Simulation summary

Task: estimate the r2SCAN result for tungsten diffusion via vacancies in molybdenum mononitride (space group Pnma, #62) (on the Mo site, paired with a V_Mo, axes b < c < a) (remark: not checked against measurements; the perfect host can distort, which makes this less sure).
Answer: solute-vacancy binding energy (positive if they attract) 0.13 eV

Task: estimate the r²SCAN + transition-state theory result for an O vacancy in amorphous In-Zn oxide (In:Zn = 1:2) (remark: a learned potential made the glass; not checked against measurements).
Answer: standard deviation over samples of the activation energy of the defect's diffusivity (charge +2, 100 to 400 °C) 0.21 eV

Task: estimate the r2SCAN result for an O atom (neighbours Zn at 2.04 Å (which has 5 O), In at 2.06 Å (4 O), In at 2.09 Å (6 O); 2.65 Å from the defect) at an O vacancy (charge +1; the missing O was bonded to 1 In, 1 Ga and 2 Zn; nearest metals Ga at 1.8 Å, In at 2.0 Å, Zn at 2.6 Å, Zn at 2.8 Å and Zn at 2.9 Å) in amorphous phase of In-Ga-Zn-O with 3:1:2 cation stoichiometry (remark: a learned potential made the glass; the structure isn't a minimum in HSE06; this form is never the stable one in HSE06).
Answer: net s spin on the atom (in its PAW sphere) 0.008 electrons and net p spin on the atom (in its PAW sphere) 0.109 electrons

Task: estimate the ωB97M-V//ωB97X-D3(BJ) result for the gas-phase dissociative ionization e⁻ + CoF(CO)2 → CoF(CO)⁺ + CO + 2 e⁻ (remark: not checked against measurements).
Answer: thermochemical threshold energy at 0 K 9.45 eV

Q: What does r²SCAN+rVV10 give for polar orthorhombic (Pca21) HfO2 with Ba on 3.12% of the cation sites and compensating vacancies on 1.56% of the O sites ((111) film at +1% biaxial strain, one quasi-random Hf31BaO63 cell)?
A: The mean Born effective charge of Ba is 2.85 e, the mean Born effective charge of Hf is 5.18 e and the mean Born effective charge of O is -2.59 e.

Task: estimate the rev-vdW-DF2 result for the reaction Co(CH3NC(CH3)NCH2)(Me-amd)* → Co(Me-amd)* + CH3NC(CH3)NCH2* on Co(0001) (Me-amd: N,N'-dimethylacetamidinate) (remark: this method puts whole depositions too far uphill).
Answer: reaction energy (each species adsorbed separately) 0.12 eV

Q: What does PBEsol ΔSCF on HSE06 geometries give for an Al atom (bonded to 4 O at 1.72 to 1.83 Å; 1.9 Å from the defect's centre; 1.8 Å into the amorphous Al2O3 from the interface) at an O vacancy (charge +2; 0.1 Å into the amorphous In3GaZn2O8 from the interface) in a stack of amorphous Al2O3 on amorphous In3GaZn2O8 (remark: atoms' shifts narrowly missed their lab check; one small model of the interface; includes a wider rearrangement of the stack; atoms move off their sites; the frozen core made Al's shifts 12% off in test molecules)?
A: The core-level Al 2p binding-energy shift (relative to the mean line inside the amorphous Al2O3 without the defect) is 0.42 eV, the initial-state part of the Al 2p shift (relative to the mean line inside the amorphous Al2O3 without the defect) is 0.43 eV and the final-state (screening) part of the Al 2p shift (relative to the mean line inside the amorphous Al2O3 without the defect) is -0.01 eV.

Q: What does HSE06 give for a Zn vacancy with added 2 H near the interface of amorphous Al2O3 on amorphous InGaZn4O7 (2.4 Å deep in a-InGaZn4O7, measured from interface 1) (remark: one site in one model; the glass itself may hold the carrier; this method missed its lab check)?
A: The transition level above valence band of amorphous InGaZn4O7 (+1/0) is 0.29 eV.

Q: What does scalar-relativistic PBE0 give for an isolated pair of neutral C and Te atoms (lowest electronic state found, relative to the separate atoms) (remark: not checked against measurements)?
A: The interaction energy (0.15 Å apart) is 10228.0 eV, the interaction energy (0.2 Å apart) is 5963.2 eV, the interaction energy (0.25 Å apart) is 3710.7 eV, the interaction energy (0.3 Å apart) is 2439.7 eV, the interaction energy (0.35 Å apart) is 1691.9 eV and the interaction energy (0.4 Å apart) is 1225.2 eV.

Q: What does scalar-relativistic PBE0 give for an isolated pair of neutral Ca and Hg atoms (lowest electronic state found, head-on collision, by centre-of-mass energy) (remark: not checked against measurements)?
A: The distance of closest approach (at 1000 eV) is 0.638 Å and the distance of closest approach (at 3000 eV) is 0.4497 Å.

Q: What does LAK on r²SCAN geometries give for bulk InP (F-43m) in which 3.7% of the indium sites are occupied by silicon (impurity density 7.3×10²⁰ cm⁻³) (periodically arranged neutral impurities, cell dimensions from r2SCAN+rVV10 for the undoped crystal, no spin-orbit interaction) (remark: not checked against measurements; the sampled k-points may miss some valleys)?
A: The Fermi level above the conduction band edge (undoped host with as many electrons in jellium) is 0.838 eV.

Task: estimate the ωB97X-D3(BJ) result for a ligand-transfer intermediate in the gas-phase reaction In(CH3)3 + AlH(CH3)2 → InH(CH3)2 + Al(CH3)3 (singlet, both breaking and forming bonds present).
Answer: Al-C distance (bond that the reaction forms) 2.10 Å and Al-C Mayer bond order (bond that the reaction forms) 0.72

Q: What does HSE06 on r²SCAN geometries give for an O atom (bonded to 1 Ga and 2 Zn; 2.53 Å from the defect) at an O vacancy holding one H (charge -1; as H on metal; the missing O was bonded to 2 In and 1 Zn; nearest metals In at 1.7 Å, In at 2.1 Å, Zn at 2.1 Å, In at 3.4 Å and In at 3.5 Å) in amorphous In-Ga-Zn oxide (In:Ga:Zn = 4:2:3) (remark: such values missed their lab check; a learned potential made the glass; metals trap two of the electrons, and in HSE06 such forms are almost never as stable as charge +1)?
A: The quadrupole coupling C_Q of ¹⁷O is 4.35 MHz.

Q: What does PBEsol on r²SCAN geometries give for an added Mg atom in a-InGaZnO4 (total charge +2, sample mean over the set of cells) (remark: not checked against measurements; a learned potential made the glass)?
A: The barrier to migrate 10 Å from its lowest site is 2.24 eV.

Q: What does RPBE ΔSCF on r²SCAN+rVV10 geometries give for a surface Al atom (bonded to 6 Ru and 4 Al, and to Ga of the adsorbate; 0.1 Å below the adsorbate-free surface's top heavy atom) beside intact adsorbed GaMe3 on bare RuAl(110) (coverage 1.00 per nm²) (remark: its lab check passed, but had no case like this; its calibration, in a metal, may not carry over; at best metastable, as a reacted form is lower)?
A: The core-level Al 2p3/2 binding energy (from the Fermi level, calibrated to one measured line) is 71.87 eV.

Task: estimate the HSE06 (partly with r²SCAN force constants) + T-matrix and Boltzmann transport result for the point defect F_{As} in cubic boron arsenide (space group F-43m, #216) (q = -1, S = 1/2, F relaxed off-site, no electron-phonon scattering, defect density 1e20 cm⁻³) (remark: the same calculation in r2SCAN missed its lab check on dopants that give free carriers; leaves out scattering by the defect's spin or reorientation).
Answer: mean phonon-defect scattering rate from the mass change alone (1.5 THz) 0.11 ns⁻¹, mean phonon-defect scattering rate from the mass change alone (2 THz) 0.35 ns⁻¹, mean phonon-defect scattering rate from the mass change alone (3 THz) 1.7 ns⁻¹, mean phonon-defect scattering rate from the mass change alone (4 THz) 5.8 ns⁻¹, mean phonon-defect scattering rate from the mass change alone (6 THz) 35 ns⁻¹ and mean phonon-defect scattering rate from the mass change alone (8 THz) 62 ns⁻¹